[r²SCAN] InO2H [No. 31]: rate of energy dissipation of a hot electron by POP scattering = 9.828 eV/ps, mean time between polar phonon emissions by a hot electron = 6.2 fs, hot-carrier effective mass for electrons = 0.279 mₑ, inverse effective dielectric constant (1/ε∞ − 1/ε_0) for carrier cooling = 0.1623